First-principles data

Compound  Symmetry  Functional  Mean first-shell distance at the H site [angstrom]
MoPtPb2H12  C2/m, #12  DFT (PBE)  1.744